Calculated properties

I-doped ZnSe (F-43m, 3.4×10²⁰ cm⁻³, 1.56% of Se sites substituted), periodic dopants in charge state q = 0, undoped lattice parameters from r2SCAN, w/o SOC by TASK on r2SCAN geometries (remark: not checked against measurements) → Fermi energy measured from the bottom of the conduction band in the dopant-free host with as many added electrons and a uniform neutralizing background 0.770 eV
antipolar o-HfO2 (Pbca) with 6.25% Lu cation substitution compensated by 1.56% vacancies on the O sublattice, -2% biaxial strain relative to the polar phase's (111) plane, lowest-energy orientation for this phase, one Hf30Lu2O63 SQS cell by LDA (remark: not checked against measurements) → pseudocubic lattice parameter, shortest axis 4.924 angstrom, second-longest pseudocubic lattice parameter 4.993 angstrom, longest cell edge in the pseudocubic setting 5.145 angstrom
amorphous In-Ga oxide (In:Ga = 1:1), O atom (bonded to 3 In; 2.89 Å from the defect) at an O vacancy (charge +2; the missing O was bonded to 3 In and 1 Ga; nearest metals In at 2.4 Å, In at 2.5 Å, Ga at 2.7 Å, In at 2.7 Å and Ga at 3.2 Å) by LAK on r2SCAN geometries (remark: such values missed their lab check; a learned potential made the glass; the structure isn't a minimum in HSE06) → ¹⁷O quadrupolar coupling constant C_Q 4.91 MHz
bare monoclinic ZrO2(001), ordered monolayer of the thiol C6H6S (R-SH → RS* + H*, R = phenyl, H* on a surface anion) by optB88-vdW on rev-vdW-DF2 geometries (remark: not checked against measurements; the surface may rebuild to a lower form; a small difference, which magnifies errors) → differential reaction energy per molecule from 2.48 to 3.73 molecules/nm² (negative = favorable) -1.4 eV
RuSi (Pm-3m), in uniaxial strain normal to (111), lateral lattice held by RPBE (remark: past the first instability in r2SCAN) → true tensile stress at 27% strain 29.6 GPa, true tensile stress at 30% strain 29.8 GPa, true tensile stress at 33% strain 30.0 GPa, true tensile stress at 36% strain 30.2 GPa, true tensile stress at 39% strain 30.3 GPa, true tensile stress at 42% strain 30.4 GPa
wurtzite GaN (P63mc), B on Ga's site next to Zn on Ga's site, charge 0, spin 1/2, about C1 symmetry, nucleus: Ga with 4 N at 1.92 to 1.94 Å, 1.93 Å from the atom with the most spin by DD-PBE0 on HSE06 geometries → e²qQ/h for ⁶⁹Ga 10.7 MHz, integrated spin magnetization in the atom's Voronoi volume -0.004 electrons
ordered Hf0.5Zr0.5O2 (Pc), vacancy-strontium pair (v_O–Sr_Hf), polar orthorhombic phase, Hf and Zr in alternate (001) planes, charge +1, spin 1/2, on the O site with 2 Hf and 1 Zr at a mean 2.11 Å, about C1 symmetry, nucleus: O with 2 Zr at 2.07 to 2.09 Å, 1 O at 2.20 Å, 1 Sr at 2.65 Å and 1 Hf at 2.83 Å, with the most spin by HSE06 (remark: this charge is never the stable one) → ¹⁷O A-tensor eigenvalue of smallest magnitude 24.5 MHz, intermediate-magnitude principal value of the ¹⁷O hyperfine tensor 25.7 MHz, ¹⁷O principal hyperfine coupling constant (largest in magnitude) -207 MHz, core correction A1c to the ¹⁷O Fermi-contact hyperfine coupling 66.7 MHz
a-SiO2-coated a-InGaZnO4 (model structure 2), O atom (bonded to 1 Si at 1.67 Å, 1 Zn at 1.89 Å and 1 In at 2.08 Å; 2.6 Å from the defect's centre; 0.5 Å into the amorphous SiO2 from the interface) at an O vacancy with added 2 F (charge 0; 1.8 Å into the amorphous SiO2 from the interface) in a stack by HSE06 ΔSCF (remark: atoms' shifts narrowly missed their lab check; one small model of the interface) → O 1s core-level shift relative to the same atom in the defect-free structure -0.50 eV
regular Si-Si bond decorated with 2 Cl near the Si(001)/nitrided SiO2 interface, in the silicon, 1.2 Å away from interface 1 by TASK (remark: one site in one model; a metastable level in HSE06; the passivant doesn't stay bonded at the defect; the same calculation in HSE06 missed its lab check) → defect level (-1/-2) above EV of silicon 0.45 eV
Ge(100)-(2×1), with one H on each dimer atom, etch step (*Ge)2(*GeH)Ge• + CH3F(g) → (*Ge)2(*GeH)GeF + CH3(g) (the dangling bond taking F from CH3F), 1.28 nm² cell by HSE06-D3(BJ)//r2SCAN+rVV10 with a ωB97M-V cluster correction (remark: not checked against measurements) → energy of adsorption before reaction (negative = favourable) -0.21 eV, reaction energy ΔEr (free reactants → free products) 0.09 eV, energy of the adsorbed products relative to the separated reactants -0.10 eV, energy required to desorb the volatile reaction product 0.19 eV
gaseous TiBr3, name: titanium tribromide by binary-encounter-Bethe (BEB) theory on G0W0 levels//ωB97X-D3(BJ) (remark: not checked against measurements) → electron-impact TICS at 10 eV 0.0163 Å², electron-impact TICS at 12 eV 0.531 Å², electron-impact TICS at 15 eV 3.53 Å², electron-impact TICS at 20 eV 7.71 Å², electron-impact TICS at 30 eV 12.6 Å², electron-impact TICS at 50 eV 15.7 Å²
amorphous In-Ga-Zn oxide (In:Ga:Zn = 3:2:1), In atom (bonded to 6 O at 2.08 to 2.54 Å), defect-free, quenched sample 8 by r2SCAN (remark: such values missed their lab check, which had only other elements; a learned potential made the glass) → ¹¹⁵In quadrupole coupling C_Q (eQV_zz/h) 273 MHz, ηQ 0.28
OH-terminated α-Al2O3(0001) with 15.3 bridging OH nm⁻², loss peak (mostly the O-H stretch of weakly hydrogen-bonded OH bonded to two Al) in the infrared difference spectrum (after less before, reacting groups only, field normal to the surface, 20 cm-1 line width) of the step O-H* + (O)2MoF4* → (O)3MoF3* + HF (earlier: MoF6 binds at O-H and loses F as HF, then the grafted group loses F as HF to another O-H), lateral cell size 1.4 nm² by r2SCAN+rVV10 (remark: not checked against measurements; the product may have lower forms) → per-cell reduction in infrared intensity IIR, from peak height as a single-line equivalent 18 km/mol
(101) surface of α-cristobalite SiO2 with 4.9 NH2 groups per nm², band of the Si-N stretch of NH2 bonded to Si (one mode per cell) at the reacting site before the step N-H* + SiMe3(NMe2) → N-SiMe3* + HNMe2, lateral cell size 1.6 nm² by PBEsol (remark: such values missed their lab check in r2SCAN+rVV10; one of several forms of this termination) → harmonic wavenumber 863 cm⁻¹
Si0.5Ge0.5(100)-(2×1), with one H on each dimer atom, then modified (added O: 6.5 per nm²), recoil ejection of SiHO2 from the surface, kick along the outward normal to the group SiHO2 as a whole with ligands that it shared with its neighbours, which has 1 Si-O, 1 O-Ge and 1 O-Si bonds to the surface and whose Si lies 1.21 Å below the highest atom, 1.22 nm² cell at 0 K by r2SCAN+rVV10 on r2SCAN geometries (remark: not checked against measurements) → unrelaxed binding energy of SiHO2 (cost of removal as a neutral unit, all atoms fixed) 12.42 eV
clean Ta(110), ordered monolayer of the carboxylic acid C3H6O2 (R-COOH → RCOO* + ½ H2, R = ethyl), 5.21 × 10¹⁴ molecules/cm², 2 per cell by r2SCAN+rVV10 on rev-vdW-DF2 geometries (remark: not checked against measurements; a carboxylate has bent over, and binds through its carbon too) → reaction energy per molecule relative to the uncoated surface and gas-phase molecules (negative = favorable) -3.64 eV